DFT results

| compound | case | functional | remark | result |
|---|---|---|---|---|
| OH-terminated SiO2(101) (α-cristobalite, single silanols, 4.9 OH nm⁻²) | etch step (*O)3Ge(OH) + HF(g) + H2O(g) → (*O)3GeF + H2O(g) + H2O(g) (HF replacing OH, with H2O as the proton's relay; Ge in place of the reacting Si atom), cell area 1.63 nm² | r²SCAN+rVV10 | - | change in supercell dipole along the outward surface normal, from the pre-reaction surface to the post-reaction surface free of gaseous products 0.00 e Å |
| (100)-oriented silicon (2×1 surface, 1 NH2 + 1 H on each dimer, all NH2 on one side of the dimer row) | etch step (*Si)2(*SiH)Si(NH2) + HF(g) + HF(g) → (*Si)2(*SiH)SiF + HF(g) + NH3(g) (HF replacing NH2, with a second HF as the proton's relay), cell area 1.18 nm² | r²SCAN+rVV10 | - | change in supercell dipole along the outward surface normal, from the pre-reaction surface to the post-reaction surface free of gaseous products -0.10 e Å |
| Ge(111), with one H on each top Ge atom | etch step (*Ge)SiHF2 + HCl(g) → *GeH + SiHClF2(g) (HCl breaking the last Si-Ge back bond), 1.25 nm² cell | r²SCAN+rVV10 | - | change in surface-normal dipole per cell at the TS vs. the pre-reaction surface (outward positive) -0.20 e Å; TS Hirshfeld charge (reacting Ge atom) 0.04 e; TS Hirshfeld charge (reacting Si atom) 0.43 e; TS Hirshfeld charge (reacting Cl atom) -0.17 e; TS Hirshfeld charge (reacting H atom) -0.02 e; change in supercell dipole along the outward surface normal, from the pre-reaction surface to the post-reaction surface free of gaseous products 0.14 e Å |
| (0001) face of beta-Si3N4 carrying 6.0 OH and 6.0 NH groups per square nanometer | etch step (*N)2(*NH)SiF + H2O(g) → (*N)(*NH)SiF(OH) + *NH (H2O breaking the Si-N back bond (to *N)), cell area 1.50 nm² | r²SCAN+rVV10 | the surface is metastable, as it has a lower form | change in outward dipole moment per cell from the initial surface to the adsorbed products 0.08 e Å |